DFT results

Na2BiNbO6 (space group R3, No. 146), constrained to the Na2TaNbO6 lattice
functional: HSE06@PBE
computed bandgap energy: 3.17 eV

TiO2 (space group P3221, No. 154), -1.2% (11-20) biaxial strain
functional: PBEsol
ε(0): 8.1
observed: unstrained TiO2 (rutile, P42/mnm): static permittivity = 100 (298 K)

HfSnO4 (space group P-3m1)
functional: PBE+D3(BJ)
volume per atom: 13.9 Å³ per atom

InGaAlAs3 (space group Imm2, No. 44)
functional: PET-OMat-S (machine-learned potential)
formation energy per atom: -0.33 eV/atom